gas-phase dissociative electron attachment e⁻ + SiH3(OtBu) → SiH3⁻ + OtBu | r2SCAN-D4//ωB97X-D3(BJ) (remark: not checked against measurements) | thermochemical threshold energy at 0 K: 3.13 eV
the gas-phase dissociative ionization e⁻ + Si(NMe2)(OMe) → Si(OMe)⁺ + NMe2 + 2 e⁻ | r2SCAN-D4//ωB97X-D3(BJ) (remark: not checked against measurements) | thermochemical threshold energy at 0 K: 10.10 eV
gas-phase ion-pair formation e⁻ + HfCl3(OiPr) → HfCl3⁻ + OiPr⁺ (rearranged) + e⁻ | B2GP-PLYP-D3(BJ)//ωB97X-D3(BJ) (remark: not checked against measurements) | thermochemical threshold energy at 0 K: 9.87 eV
the gas-phase dissociative electron attachment e⁻ + TiHCl → TiH⁻ + Cl | B2GP-PLYP-D3(BJ)//ωB97X-D3(BJ) (remark: not checked against measurements) | thermochemical threshold energy at 0 K: 4.29 eV
gas-phase dissociative ionization e⁻ + ZnCl(hfac) → ZnCl⁺ + hfac + 2 e⁻, hfac: hexafluoroacetylacetonato | PBE0-D3(BJ)//ωB97X-D3(BJ) (remark: not checked against measurements) | thermochemical threshold energy at 0 K: 13.14 eV
dissociative electron capture by gaseous BF(OH)₂ to give B(OH)₂ + F⁻ | ωB97M-V//ωB97X-D3(BJ) (remark: not checked against measurements) | thermochemical threshold energy at 0 K: 3.93 eV
dipolar dissociation (DD) channel e⁻ + In(O₂CH)₂ → [O₂CH]⁻ + [In(O₂CH)]⁺ + e⁻ (gas phase) | CCSD(T)//ωB97X-D3(BJ) (remark: not checked against measurements) | thermochemical threshold energy at 0 K: 7.85 eV
gas-phase dissociative ionization e⁻ + ScH(OMe)2 → Sc(OMe)2 + H⁺ + 2 e⁻ | PBE0-D3(BJ)//ωB97X-D3(BJ) (remark: not checked against measurements) | thermochemical threshold energy at 0 K: 16.54 eV
gas-phase dissociative ionization e⁻ + GaEt2Cl → GaEt2 + Cl⁺ + 2 e⁻ | ωB97M-V//ωB97X-D3(BJ) (remark: not checked against measurements) | thermochemical threshold energy at 0 K: 17.72 eV
gas-phase dissociative electron attachment e⁻ + MoCp(NH2) → Mo(NH2) + Cp⁻ | B2GP-PLYP-D3(BJ)//ωB97X-D3(BJ) (remark: not checked against measurements; a structure keeps a stray imaginary mode) | thermochemical threshold energy at 0 K: 2.30 eV
the gas-phase dissociative electron attachment e⁻ + ZrCl3(acac) → ZrCl2(acac) + Cl⁻, acac: acetylacetonato | PBE0-D3(BJ)//ωB97X-D3(BJ) (remark: not checked against measurements) | thermochemical threshold energy at 0 K: 0.58 eV
the gas-phase dissociative electron attachment e⁻ + W(CO)5(CNMe) → W(CO)4(CNMe)⁻ + CO, CNMe: methyl isocyanide | r2SCAN-D4//ωB97X-D3(BJ) (remark: not checked against measurements) | thermochemical threshold energy at 0 K: 0.13 eV
EI fragmentation ScCl₃(CO) + e⁻ → [CO]⁺ + ScCl₃ + 2e⁻ (gas phase) | ωB97M-V//ωB97X-D3(BJ) (remark: not checked against measurements) | thermochemical threshold energy at 0 K: 14.85 eV
gas-phase dissociative ionization e⁻ + SiBr(NMe2)3 → SiBr(NMe2)2 + NMe2⁺ + 2 e⁻ | r2SCAN-D4//ωB97X-D3(BJ) (remark: not checked against measurements; a ground state's spin is unsure; the ion is taken intact, though it has a lower isomer) | thermochemical threshold energy at 0 K: 12.37 eV
gas-phase dissociative electron attachment e⁻ + iPr-fmd → (CH3)2CHNCH⁻ + NiPr, parent molecule: the neutral radical of the N,N'-diisopropylformamidinato ligand | B2GP-PLYP-D3(BJ)//ωB97X-D3(BJ) (remark: not checked against measurements) | thermochemical threshold energy at 0 K: 2.97 eV
gas-phase dissociative electron attachment e⁻ + YCl2(SMe) → YCl2 + SMe⁻ | ωB97M-V//ωB97X-D3(BJ) (remark: not checked against measurements) | thermochemical threshold energy at 0 K: 1.97 eV
gas-phase ion-pair formation e⁻ + SiH2F(NsBu2) → SiHF(NsBu2)⁺ + H⁻ + e⁻ | r2SCAN-D4//ωB97X-D3(BJ) (remark: not checked against measurements) | thermochemical threshold energy at 0 K: 9.29 eV
gas-phase ion-pair formation e⁻ + SiCl2(py) → SiCl(py)⁺ + Cl⁻ + e⁻, py: pyridine | ωB97M-V//ωB97X-D3(BJ) (remark: not checked against measurements) | thermochemical threshold energy at 0 K: 6.36 eV
gas-phase dissociative ionization e⁻ + Zn(NEt2) → Zn⁺ + NEt2 + 2 e⁻ | B2GP-PLYP-D3(BJ)//ωB97X-D3(BJ) (remark: not checked against measurements) | thermochemical threshold energy at 0 K: 9.78 eV
gas-phase ion-pair formation e⁻ + Bi(OtBu) → Bi⁻ + OtBu⁺ (rearranged) + e⁻ | ωB97M-V//ωB97X-D3(BJ) (remark: not checked against measurements) | thermochemical threshold energy at 0 K: 7.00 eV
the gas-phase dissociative electron attachment e⁻ + LaMeCl2 → LaCl2 + CH3⁻ | ωB97M-V//ωB97X-D3(BJ) (remark: not checked against measurements) | thermochemical threshold energy at 0 K: 2.82 eV
electron-impact production of Br⁺ from gaseous PBr with neutral P and 2 free electrons in the final state | CCSD(T)//ωB97X-D3(BJ) (remark: not checked against measurements) | thermochemical threshold energy at 0 K: 14.27 eV
La⁻ + NH₂ channel in DEA to La(NH₂) in the gas phase | r2SCAN-D4//ωB97X-D3(BJ) (remark: not checked against measurements; an atom's spin-orbit lowering may be too small) | thermochemical threshold energy at 0 K: 3.41 eV
gas-phase ion-pair formation e⁻ + Si(allyl)Cl3 → Si(allyl)Cl2⁺ + Cl⁻ + e⁻ | PBE0-D3(BJ)//ωB97X-D3(BJ) (remark: not checked against measurements) | thermochemical threshold energy at 0 K: 8.16 eV